Calculated properties

clean amorphous InGaZnO4 surface, surface Ga atom (bonded to 4 O, and to I of the adsorbate; 1.8 Å below the adsorbate-free surface's top heavy atom) beside intact adsorbed SiH2I2, surface concentration Γ = 0.86 nm⁻² by PBEsol ΔSCF on r2SCAN+rVV10 geometries (remark: its lab check passed, but had no case like this; one small patch, and a learned potential made the glass; its calibration, in a metal, may not carry over; at best metastable, as a reacted form is lower) → Ga 2p3/2 binding energy (referenced to the vacuum level of the adsorbate-free surface, calibrated to one measured line) 1122.62 eV
GaN(10-10) with one OH adsorbed at each top-layer Ga site and one H at each top-layer N site, surface Ga atom (bonded to O and 3 N; 1.7 Å below the surface's top heavy atom; one of 6 alike) by HSE06 ΔSCF on r2SCAN+rVV10 geometries (remark: its lab check passed, but had no case like this; its calibration, in a metal, may not carry over) → vacuum-referenced Ga 2p3/2 core-level binding energy calibrated against one experimental peak 1122.35 eV